Simulation summary

beta-Si3N4 (P63/m, #176), Nb-for-Si substitution, 8.33% Nb
functional: DFT-PBEsol
remark: doubtful: differences from other cells or methods may come from unequal k-meshes, smearings or other settings
maximum spin magnetic moment on a single atom: 0.407 μ_B

Co2AgCu (100) surface (I4/mmm, #139), 8.9 Å film
functional: DFT-r2SCAN
maximum spin magnetic moment on a single atom: 2.052 μ_B

Rb2AgCrCl6 (Fm-3m)
functional: DFT-r2SCAN
maximum spin magnetic moment on a single atom: 2.850 μ_B

Ca2MnSbO6 (C2/m, #12)
functional: AM05
remark: not the ground state
maximum spin magnetic moment on a single atom: 3.487 μ_B

Fe2O3 (R-3c)
functional: DFT-HSE06
maximum spin magnetic moment on a single atom: 0.949 μ_B
measured: ordered moment = 5 μB (α, corundum, for Fe, approximate, neutron diffraction)

MoCr, (110)-oriented film, about 10 Å thick, with Fe for the outermost Cr
functional: DFT-PBEsol
remark: doubtful
maximum spin magnetic moment on a single atom: 0.841 μ_B

CdI2-type VBr2 (P-3m1), sheet, 4 layers
functional: LAK
remark: not the ground state
maximum spin magnetic moment on a single atom: 2.691 μ_B

Tl2RuCl2Br4 (C2/m)
functional: DFT-HSE06
maximum spin magnetic moment on a single atom: 1.517 μ_B

VS2N3Br2 (P-1), neutral S vacancy (site 1 of 2), 32-atom cell
functional: DFT-r2SCAN
remark: doubtful: differences from other cells or methods may come from unequal k-meshes, smearings or other settings
maximum spin magnetic moment on a single atom: 1.282 μ_B

AgBiW2O8 (C2/m, #12), neutral interstitial H atom, 24-atom cell
functional: DFT-r2SCAN
remark: doubtful: the result may have an error that comes from the set-up or the analysis
maximum spin magnetic moment on a single atom: 0.392 μ_B

SnZnCrSe4 (Imma, #74)
functional: HSE03
maximum spin magnetic moment on a single atom: 3.376 μ_B

Sc2Ga3Al3N8 (Pm), neutral N vacancy (next to 1 Al and 3 Sc), 32-atom cell
functional: DFT-r2SCAN
maximum spin magnetic moment on a single atom: 0.179 μ_B

Sr2FeNbO6 (P21/c, #14)
functional: r2SCAN+rVV10
remark: not the ground state
maximum spin magnetic moment on a single atom: 4.063 μ_B

Eu2O2S (10-11) surface (P-3m1, #164), 5.9 Å film
functional: HISS
maximum spin magnetic moment on a single atom: 5.945 μ_B

MnS (I-4m2, #119)
functional: SOGGA
maximum spin magnetic moment on a single atom: 3.855 μ_B
measured: MnS (α, Fm-3m): ordered moment = 5 μB (for Mn, low temperature, neutron diffraction)

TlFeBr3 (010) surface (Pnma, #62), 5.7 Å film
functional: DFT-PBEsol
maximum spin magnetic moment on a single atom: 3.471 μ_B